Computed values

ZnSc2(SeO3)4 (Pc) / HSE06 / computed Eg (direct) 5.69 eV / computed Eg (with SOC) 5.65 eV
calcium metagermanate (C2/c) / HSE06 / computed Eg (direct) 5.07 eV / computed Eg (with SOC) 4.96 eV